{"formula": "SiO2 (amorphous, surface OH: 4.1 nm⁻²)", "case": "band of the rock of CH3 bonded to Si (the 2nd highest in wavenumber of 3 such; one mode per cell) at the reacting site before the step O-H* + O-SiMe2(NMe2)* → (O)2SiMe2* + HNMe2 (earlier: SiMe2(NMe2)2 binds at O-H and loses NMe2 as HNMe2), cell covering 1.5 square nanometres", "xc": "DFT-PBEsol", "remark": "not checked against measurements; one small patch, and a learned potential made the glass; rough, from few k-points", "infrared band strength per cell, summed over the two in-plane axes [km/mol]": 6.3}
{"formula": "otherwise H-terminated Si(001)-2×1", "case": "band of the symmetric Ge-H stretch of GeH3 bonded to Ge (one mode per cell) at the reacting site before the step GeH3* → GeH* + H2(g) (at the two atoms of one dimer (Ge-GeH3 and Ge-H)), cell covering 2.4 square nanometres", "xc": "rev-vdW-DF2", "remark": "not checked against measurements", "IR intensity per cell with the field normal to the surface [km/mol]": 36}
{"formula": "β-Si3N4(0001) with 6.0 NH2 and 6.0 NH per nm²", "case": "band of the skeletal bend at CH bonded to two C and Hf (mixed with the skeletal bend at Hf bonded to five C and three N; bend of CH bonded to two C and Hf; the higher in wavenumber of 2 such; 2 modes per cell) at the reacting site after the step N-H* + HfCp(NMe2)3 → N-Hf(C5H5)(NMe2)2* + HNMe2, 1.5 nm² cell", "xc": "rev-vdW-DF2", "remark": "not checked against measurements; the product may have lower forms", "IR intensity per cell with the field normal to the surface [km/mol]": 0.0}